Simulation summary

At the GGA-PBEsol level, α-quartz BeF2 (P3_121, #152) (+2.25% shear strain between [11-20] and [0001]) shows an average high-frequency dielectric constant of 1.784 and a long-wavelength index of refraction (isotropic average) of 1.335. As measured, unstrained BeF2 (amorphous) has a refractive index of 1.275 (visible light, printed wavelength doubtful).
At the PBE+D3(BJ) level, BiTeCl (P6_3mc, #186) (remark: doubtful) shows an average high-frequency dielectric constant of 9.489 and a long-wavelength index of refraction (isotropic average) of 3.080.
According to r²SCAN, Al5InSb6 (P31m) (remark: doubtful) has an average high-frequency dielectric constant of 10.56 and a long-wavelength index of refraction (isotropic average) of 3.250.
According to PBE+D3(BJ), trigonal Se (P3_221, #154) (+0.5% biaxial strain in the (0001) plane) (remark: doubtful) has an average high-frequency dielectric constant of 21.35 and a long-wavelength index of refraction (isotropic average) of 4.621. In experiments on unstrained Se (P3121), the electronic permittivity is 6.6 (in the basal plane, crystalline, infrared). In experiments on unstrained Se (trigonal, class 32, P3121), the refractive index is 2.737 (single crystal, at 1150 nm, in the basal plane).